We ran SCAN+rVV10 on the (100) facet of CoNiCu (space group P4/nmm) (6.2 Å thick) and found that its vacuum work function is 4.58 eV.

When the (100) surface of La3AuAg3 (space group Imm2) (7.4 Å film) is calculated with MACE-MPA-0 (machine-learned potential), the γ_surf is 0.75 J/m^2.

When Cr(Mo) in TaW6Mo (space group Cmmm) (substituted fraction x = 1/4) is calculated with HSE, the substitutional energy is 1.56 eV.

When the (100) surface of ZnVO3 (space group Pnma) (10.2 Å film) is calculated with GGA-PBEsol, the γ_surf is 0.80 J/m^2.

We ran evGW@r2SCAN on CuSiO3 (space group Pmma) (remark: not the ground state) and found that its calculated HOMO-LUMO gap is 6.386 eV.

When neutral Vac(Al) in Zr2AgAl (space group P4/mmm) (32-atom simulation cell, with respect to the elemental phases) is calculated with r2SCAN+D3(BJ)-ATM, the formation energy E_f is 3.06 eV.

When the (100) facet of FeSb2O6 (space group P4_2/mnm) (9.4 Å thick) is calculated with LDA (remark: doubtful: it includes the strain energy of another functional's geometry), the γ_surf is 1.30 J/m^2.

We ran r2SCAN+rVV10 on the (0001) facet of Co3Ni3Cu (space group P6_3/m) (10.0 Å thick) and found that its magnetic moment is 1.13 μB/atom.

When the (110) surface of CdZnTe2 (space group Pmc21) (7.7 Å film) is calculated with r²SCAN, the EA is 3.55 eV.

When neutral Vac(Se) (site 1 of 2) in a sheet of Zr3Se4Te2 (supercell size: 27 atoms) is calculated with HISS, the valence band maximum below the vacuum level is 4.88 eV.

We ran GGA-PBEsol on In5Al2NP6 (space group Cm) and found that its G_VRH is 36.92 GPa, its Hill-averaged Young's modulus is 95.63 GPa, its νH is 0.295 and its theoretical Vickers hardness (Hv, empirical model) is 5.575 GPa.

When Zr(La) (site 3 of 5) in ordered La3In0.75Ga0.25 (space group P4/mmm) (substituted fraction x = 1/24) is calculated with GGA-PBEsol, the substitutional energy is 0.58 eV.